{"formula": "ZrWCoSi2", "sg": "I-4m2", "case": "(100) surface, 5.6 Å film", "xc": "BEEF-vdW", "WF [eV]": 4.70}
{"formula": "AuBi", "case": "(110) film, about 10 Å thick, with Ag for the outermost Au", "xc": "DFT (PBEsol)", "WF [eV]": 4.35}